Calculated properties

With HSE06, we obtain for the (0001) surface of TaSn2 (space group P6422) (12.3 Å film) a work function of 4.29 eV.

Calculations on the neutral B interstitial (B$_\text{i}$) in Ag$_9$Cu (space group Pmmm, #47) (calculated in a cell of 40 atoms) with PBEsol yield a density of states within about 0.4 eV of the Fermi level of 0.268 states/eV per atom.

Calculations on BaCaIr$_2$N$_2$ (space group P$\bar{4}$m2, #115) with r2SCAN yield a lattice constant a of 3.752 Å and a lattice constant c of 7.892 Å.

With PBEsol, we obtain for TaV$_5$W$_4$ (space group P4/mmm, #123) a formation energy of -0.06 eV/atom.

With MACE-MPA-0 (machine-learned potential), we obtain for a Pd-on-Ag substitution (Pd$_\text{Ag}$) (site 1 of 2) in Ba$_2$Ag (space group P31m, #157) (1/9 substitution) a substitution energy of -0.69 eV.

Calculations on CuCoAl (space group P$\bar{6}$2m, #189) with PBEsol yield a computed band gap of 0.00 eV.

With BEEF-vdW, we obtain for the (001) surface of AuSn3Sb (space group P21/c) (11.9 Å film) a work function of 4.32 eV.

With SOGGA, we obtain for a Sb-on-Si substitution (Sb$_\text{Si}$) in LiGaSi$_2$O$_6$ clinopyroxene (space group C2/c, #15) (1/8 substitution) a computed widest gap near the Fermi level of 1.862 eV and a computed gap between filled and empty levels of 0.352 eV.

Calculations on a (110) slab of chalcopyrite lithium aluminum telluride (11.2 Å thick film) with HSE06 yield an ionization potential of 6.25 eV.

With vdW-DF2, we obtain for a (10$\bar{1}$0) slab of copper germanide (Cu$_3$Ge) (space group P6$_3$/mmc, #194) (13.6 Å thick film) (remark: doubtful: it includes the strain energy of another functional's geometry) a surface energy of 0.31 J/m2.

With HSEsol, we obtain for the neutral B interstitial (B$_\text{i}$) in Y$_8$Ru (space group P$\bar{6}$2m, #189) (calculated in a cell of 27 atoms) a density of states within about 0.4 eV of the Fermi level of 0.922 states/eV per atom.

With N12, we obtain for a neutral missing Rh atom (V$_\text{Rh}$) (next to 2 Ir and 10 Rh) in IrRh$_7$ (space group Fm$\bar{3}$m, #225) (calculated in a cell of 32 atoms) a density of states within about 0.4 eV of the Fermi level of 1.435 states/eV per atom.

With HSE06, we obtain for a (010) slab of MgCd$_3$HgTe$_5$ (space group Cm, #8) (4.6 Å thick film) a computed band gap of 2.69 eV.

Calculations on a Cl-on-S substitution (Cl$_\text{S}$) (site 3 of 3) in Cd$_3$S$_2$Te (space group Fdd2, #43) (1/8 substitution) with PBEsol yield a substitution energy of 0.59 eV.

Calculations on a (100) slab of La$_3$Ni$_2$Ge$_2$ (space group Immm, #71) (4.3 Å thick film) with HSE06 yield a computed band gap of 0.00 eV.

With PBEsol+DMFT, we obtain for ZrNiGe (space group P4/nmm, #129) a computed band gap of 0.00 eV.

Calculations on Ca$_4$Al$_3$Si (space group Pmm2, #25) with PBEsol yield a density of states within about 0.4 eV of the Fermi level of 0.590 states/eV per atom.

With PBEsol, we obtain for a (110) film of Au4Si (about 8 Å thick) (remark: doubtful) a density of states within about 0.2 eV of the Fermi level of 0.204 states/eV per atom.

Calculations on Ni$_2$CuAl (space group I4/mmm, #139) with r2SCAN yield a density of states within about 0.2 eV of the Fermi level of 0.308 states/eV per atom and a mean Fermi velocity of 7.053 10⁵ m/s.

With r2SCAN, we obtain for CoNi$_2$Ir (space group P4/mmm, #123) a volume of 11.8 Å³/atom.

Calculations on a P-on-As substitution (P$_\text{As}$) (next to 4 Ga) in In$_2$Ga$_2$BAs$_5$ (space group I$\bar{4}$m2, #119) (1/25 substitution) with PET-MAD-S 1.6 (machine-learned potential) yield a substitution energy of -0.13 eV.

Calculations on a Ta-on-Ti substitution (Ta$_\text{Ti}$) in ZrTiMoCu (space group F$\bar{4}$3m, #216) (1/8 substitution) with optB86b-vdW (remark: doubtful: it includes the strain energy of another functional's geometry) yield a substitution energy of 0.31 eV.

Calculations on a free-standing 2D crystal of TiSnS$_3$Se with LDA (remark: doubtful) yield an electron affinity of 5.75 eV.

Calculations on a (10$\bar{1}$0) slab of CaAuSb (space group P6$_3$mc, #186) (12.1 Å thick film) with r2SCAN yield an electron affinity of 3.83 eV.